Simulation summary

Within r2SCAN+rVV10, the (001) surface of beta-K2SO4-type Rb₂ZnBr₄ (outermost layer Rb, subsurface 2 Br) is found to have an average surface stress (fxx + fyy)/2 (positive in tension) of 0.0 N/m. Within r²SCAN, the (110) surface of Bi₃NbO₇ [P1̄] (outermost layer half a layer of Bi, subsurface 2 O) is found to have an average surface stress (fxx + fyy)/2 (positive in tension) of -0.5 N/m. Within r²SCAN, the (001) surface of NiPdSi₂ [P2₁/m] (outermost layer Si, subsurface Pd) is found to have an average surface stress (fxx + fyy)/2 (positive in tension) of 0.3 N/m. The (001) surface of Sr2Mg3Cu2 [C2/m] (ending in half a plane of Mg over Cu) was studied in r²SCAN, where its average surface stress (fxx + fyy)/2 (positive in tension) equals 0.7 N/m. Within r2SCAN+rVV10, the (100) surface of Sr₂ScGeSe₅ [Cmc2₁] (outermost layer half a layer of Sr₂ScGeSe₅, subsurface Sr₂ScGeSe₅) is found to have an average surface stress (fxx + fyy)/2 (positive in tension) of -0.2 N/m. Within r²SCAN, the (201) surface of CuMg₂O₃ [C2/m] (outermost layer O, subsurface CuMg₂O) is found to have an average surface stress (fxx + fyy)/2 (positive in tension) of 2.9 N/m. Within r²SCAN, the (0001) surface of hexagonal Ta₂N [P3̄1m] (outermost layer half a layer of N, subsurface 3 Ta) is found to have an average surface stress (fxx + fyy)/2 (positive in tension) of 1.4 N/m. The (100) surface of FePt₂Zn [P4/mmm] (outermost layer half a layer of Pt, subsurface FeZn) was studied in r²SCAN, where its average surface stress (fxx + fyy)/2 (positive in tension) equals 1.7 N/m. Within r2SCAN+rVV10, the (110) surface of ordered SnTe₀.₇₅Se₀.₂₅ [Cmmm] (outermost layer half a layer of TeSe, subsurface 2 Sn) is found to have an average surface stress (fxx + fyy)/2 (positive in tension) of 0.2 N/m. Within r2SCAN+rVV10, the (011) surface of Ba2Bi3 [Immm] (ending in half a plane of Bi over Ba) is found to have an average surface stress (fxx + fyy)/2 (positive in tension) of 0.5 N/m. Within r²SCAN, the (110) surface of Mg2RhPt [Fm-3m] (ending in Mg2RhPt over Mg2RhPt) is found to have an average surface stress (fxx + fyy)/2 (positive in tension) of 1.4 N/m. The (100) surface of Pd₄Se [P4̄2₁c] (outermost layer half a layer of Se, subsurface Pd) was studied in r²SCAN, where its average surface stress (fxx + fyy)/2 (positive in tension) equals 1.3 N/m. Within r²SCAN, the (111) surface of Pt₂ZrIn [Fm3̄m] (outermost layer half a layer of In, subsurface Pt) is found to have an average surface stress (fxx + fyy)/2 (positive in tension) of 2.1 N/m. Within r²SCAN, the (001) surface of LaOBr [P4/nmm] (ending in Br over La) is found to have an average surface stress (fxx + fyy)/2 (positive in tension) of 0.9 N/m. Within r²SCAN, the (101̄0) surface of Lu₆FeSb₂ [P6̄2m] (outermost layer Lu, subsurface Sb) is found to have an average surface stress (fxx + fyy)/2 (positive in tension) of 0.0 N/m. The (0001) surface of BaCo2(PO4)2 [R-3] (ending in half a plane of Ba over O) was studied in r2SCAN+U, where its average surface stress (fxx + fyy)/2 (positive in tension) equals -0.3 N/m. Within r²SCAN, the (20-1) surface of CoV2S4 [C2/m] (ending in S over VS) is found to have an average surface stress (fxx + fyy)/2 (positive in tension) of 1.0 N/m. The (10-11) surface of ZrCu2P2 [P-3m1] (ending in Cu over P) was studied in r²SCAN, where its average surface stress (fxx + fyy)/2 (positive in tension) equals -0.2 N/m. The (110) surface of β-Ta₃Ge (outermost layer Ta, subsurface Ta and TaGe) was studied in r²SCAN, where its average surface stress (fxx + fyy)/2 (positive in tension) equals 0.4 N/m. The (111) surface of V₃Co₂₀B₆ [Fm3̄m] (outermost layer 3 Co, subsurface 3 Co and 3 B) was studied in r²SCAN, where its average surface stress (fxx + fyy)/2 (positive in tension) equals 1.8 N/m. The (001) surface of C7H7KO6S [P-1] (ending in 2 O over K) was studied in r2SCAN+rVV10, where its average surface stress (fxx + fyy)/2 (positive in tension) equals 0.2 N/m. The (103) surface of Hf2Pd [I4/mmm] (ending in Hf2Pd over Hf2Pd) was studied in r²SCAN, where its average surface stress (fxx + fyy)/2 (positive in tension) equals 1.8 N/m. The (101) surface of LiBeP [P4/nmm] (outermost layer Li, subsurface Be) was studied in r²SCAN, where its average surface stress (fxx + fyy)/2 (positive in tension) equals 0.6 N/m. The (001) surface of CaY₄Bi₅ [Immm] (outermost layer half a layer of CaBi, subsurface Y) was studied in r2SCAN+rVV10, where its average surface stress (fxx + fyy)/2 (positive in tension) equals 0.7 N/m. Within r²SCAN, the (001) surface of Nb₄CoSi [P4/mcc] (outermost layer half a layer of CoSi, subsurface 4 Nb) is found to have an average surface stress (fxx + fyy)/2 (positive in tension) of 2.0 N/m. The (111) surface of fluorite-type PtSn₂ (outermost layer Sn, subsurface Pt) was studied in r²SCAN, where its average surface stress (fxx + fyy)/2 (positive in tension) equals 2.0 N/m. Within r²SCAN, the (110) surface of Mg2Ir5SiB2 [P4/mbm] (ending in half a plane of Si over 2 Ir) is found to have an average surface stress (fxx + fyy)/2 (positive in tension) of 1.8 N/m. The (010) surface of Fe₃Pd₂Pt [Cmmm] (outermost layer FePd, subsurface FePt) was studied in r²SCAN, where its average surface stress (fxx + fyy)/2 (positive in tension) equals 1.4 N/m. The (001) surface of ScAlGe [Cmcm] (outermost layer half a layer of Al, subsurface ScGe) was studied in r²SCAN, where its average surface stress (fxx + fyy)/2 (positive in tension) equals 1.6 N/m. The (011) surface of Li₄Nd₃Ge₄ [Immm] (outermost layer LiNd, subsurface Ge) was studied in r²SCAN, where its average surface stress (fxx + fyy)/2 (positive in tension) equals 0.6 N/m. The (110) surface of BaPdAs₂ [Cmcm] (outermost layer Ba, subsurface As) was studied in r²SCAN, where its average surface stress (fxx + fyy)/2 (positive in tension) equals 1.0 N/m. Within r²SCAN, the (001) surface of Ti₅Ge₄ [Pnma] (outermost layer half a layer of Ti, subsurface 2 Ge, Ge, Ge, 2 Ti, 2 Ti, 2 Ti, 2 Ti, Ge, Ge, 2 Ge, 2 Ti and 2 Ge) is found to have an average surface stress (fxx + fyy)/2 (positive in tension) of 1.5 N/m.